{"compound": "amorphous SiO₂ with 4.1 OH/nm²", "system": "reaction CoCp(CO)2 → Co(C5H5)(CO)* + CO (CoCp(CO)2 = dicarbonyl(cyclopentadienyl)cobalt) at a full inhibitor layer of bis(dimethylamino)dimethylsilane (bound by SiMe2(NMe2)2 + H* → SiC4H12N* + C2H7N; 2.1 per nm²), 1.45 nm² supercell, gas pressure 10 Pa", "method": "transition-state theory on r2SCAN+rVV10", "remark": "not checked against measurements; its electronic state is in doubt; one patch of a glass that a learned potential made; the slab has a lower form; with estimated vibrations", "lg(A/s⁻¹) for the forward reaction of the adsorbed reactant, T = 250 °C": 13.1, "log k (base 10, k in s⁻¹) for the surface reaction from the adsorbed state at 250 °C": -7.9}
{"compound": "bare Cu(111) slab", "system": "reaction Ru(tmm)(CO)3 → Ru(tmm)(CO)2* + CO* (Ru(tmm)(CO)3 = tricarbonyl(trimethylenemethane)ruthenium) at a full inhibitor layer of pivalic acid (bound by tBuCOOH → C5H9O2* + ½ H2; 3.4 per nm²), 1.48 nm² supercell, gas pressure 10 Pa", "method": "transition-state theory on r2SCAN+rVV10", "remark": "not checked against measurements; an unconfirmed saddle; the inhibitors move aside, over an unknown barrier; with estimated vibrations", "lg(A/s⁻¹) for the forward reaction of the adsorbed reactant, T = 250 °C": 12.6, "log k (base 10, k in s⁻¹) for the surface reaction from the adsorbed state at 250 °C": -5.8, "log10 of the reverse rate constant in s⁻¹ at 250 °C": 3.0, "log10(r_fwd / s⁻¹) per site at 250 °C, reverse reaction neglected": -15.8}
{"compound": "bare Ru(0001)", "system": "reaction [C11H26NSi]* + HfCp(NMe2)3 → NMe2* + [C11H26NSi]Hf(C5H5)(NMe2)2* (HfCp(NMe2)3 = (cyclopentadienyl)tris(dimethylamido)hafnium) at a full inhibitor layer of (dimethylamino)dimethyl(octyl)silane (bound by SiMe2(nOct)(NMe2) → SiC12H28N* + ½ H2; 1.9 per nm²), less one molecule per cell,, 1.57 nm² cell, gas at 10 Pa", "method": "transition-state theory on r2SCAN+rVV10", "remark": "not checked against measurements; from a constrained structure, not a true saddle; the reference layer relaxed to a lower form; with estimated vibrations", "lg(A/s⁻¹) for the forward reaction of the adsorbed reactant, T = 250 °C": 8.4, "log k (base 10, k in s⁻¹) for the surface reaction from the adsorbed state at 250 °C": -22.5}
{"compound": "clean TiN(100) surface", "system": "reaction Ru(cymene)(chd) → Ru(cymene)* + chd* (Ru(cymene)(chd) = (1,3-cyclohexadiene)(p-cymene)ruthenium) at a full inhibitor layer of acetic acid (bound by AcOH → C2H3O2* + ½ H2; 5.6 per nm²), 1.78 nm² supercell, gas pressure 10 Pa", "method": "transition-state theory on r2SCAN+rVV10", "remark": "not checked against measurements; a surface atom is drawn up, over an unknown barrier; from a constrained structure, not a true saddle; its electronic state is in doubt; the inhibitors move aside, over an unknown barrier; with estimated vibrations", "lg(A/s⁻¹) for the forward reaction of the adsorbed reactant, T = 250 °C": 12.6, "log k (base 10, k in s⁻¹) for the surface reaction from the adsorbed state at 250 °C": -48.9}
{"compound": "bare W(110) slab", "system": "reaction AlMe3 → C3H8Al* + H* (by C-H scission; AlMe3 = trimethylaluminium) at a full inhibitor layer of aniline (bound by aniline → C6H6N* + ½ H2; 2.7 per nm²), 1.48 nm² supercell, gas pressure 10 Pa", "method": "transition-state theory on r2SCAN+rVV10", "remark": "not checked against measurements; the inhibitors move aside, over an unknown barrier; with estimated vibrations", "lg(A/s⁻¹) for the forward reaction of the adsorbed reactant, T = 250 °C": 13.1}
{"compound": "amorphous HfO2 with 6.7 OH per nm²", "system": "reaction GaCl3 → GaCl2* + Cl* at a full inhibitor layer of aniline (bound by aniline + OH* → C6H6N* + H2O; 4.2 per nm²), 1.19 nm² cell, gas at 10 Pa", "method": "transition-state theory on r2SCAN+rVV10", "remark": "not checked against measurements; from a constrained structure, not a true saddle; one patch of a glass that a learned potential made; the constraint may raise the top; with estimated vibrations", "lg(A/s⁻¹) for the forward reaction of the adsorbed reactant, T = 250 °C": 13.1, "log k (base 10, k in s⁻¹) for the surface reaction from the adsorbed state at 250 °C": 2.7}
{"compound": "H-passivated Si(110) with a single H bonded to every outermost Si atom", "system": "reaction Si-H* + Ru(dmbd)(CO)3 → Si-Ru(CO)3(dmbd·H)* (Ru(dmbd)(CO)3 = tricarbonyl(2,3-dimethylbutadiene)ruthenium), 1.25 nm² supercell, gas pressure 10 Pa", "method": "transition-state theory on r2SCAN+rVV10", "remark": "this method missed its lab check on sticking probabilities; with estimated vibrations", "lg(A/s⁻¹) for the forward reaction of the adsorbed reactant, T = 250 °C": 13.4, "log k (base 10, k in s⁻¹) for the surface reaction from the adsorbed state at 250 °C": -0.6}
{"compound": "bare Mo(110) slab", "system": "reaction [C6H13S]* + Mo(CO)6 → [C6H13S]Mo(CO)5* + CO at a full inhibitor layer of hexanethiol (bound by HexSH → C6H13S* + ½ H2; 5.9 per nm²), 1.54 nm² supercell, gas pressure 10 Pa", "method": "transition-state theory on r2SCAN+rVV10", "remark": "not checked against measurements; from a constrained structure, not a true saddle; the top may be a constrained point on the way into the layer; with estimated vibrations", "lg(A/s⁻¹) for the forward reaction of the adsorbed reactant, T = 250 °C": 9.4, "log k (base 10, k in s⁻¹) for the surface reaction from the adsorbed state at 250 °C": -45.5}